| crystal | space group | case | functional | result |
|---|---|---|---|---|
| CaPbB₄C₄ | I422, No. 97 | - | GGA-PBEsol | shear modulus (VRH average) 75.11 GPa; Hill Young's modulus EH 189.2 GPa; highest Γ-point phonon frequency of the simulation cell 1295 cm-1; Voigt-Reuss-Hill Poisson ratio ν_VRH 0.259; polycrystalline longitudinal elastic wave velocity vl 6.918 km s⁻¹; transverse acoustic velocity vT in polycrystalline form 3.943 km s⁻¹ |
| Nb₄CN₃ | Cm, No. 8 | neutral vacancy on the Nb sublattice (V_{Nb}) (next to 1 C and 5 N), 24-atom cell, μi = μi(pure element) | SevenNet-l3i5 (machine-learned potential) | E_f 3.51 eV |
| YSc₄N₅ | Immm, No. 71 | - | r²SCAN | computed largest eigenvalue gap in the neighborhood of the Fermi level 0.379 eV; computed energy separation between the highest filled and lowest empty states 0.379 eV |
| WSSe | P3̄m1, No. 164 | two-dimensional structure, 4-layer stack | HSE06@PBE | VBM depth below vacuum 4.62 eV |
| MgCdSnGeO6 | R3 | - | MACE-MPA-0 (machine-learned potential) | elastic Debye temperature θD 540.2 K |
| (112̄0) Hg₂SeTe surface | P3m1, No. 156 | thickness t = 9.1 Å | HSE | EA 4.46 eV |
| (111) vacancy-ordered double perovskite K₂PtBr₆ surface | - | thickness t = 5.8 Å | LDA | VBM depth below vacuum 6.35 eV |
| (001) Pt surface | - | thickness t = 9.9 Å | GGA-PBE | average DOS within approximately ±0.2 eV of the Fermi level 1.880 states/eV per atom |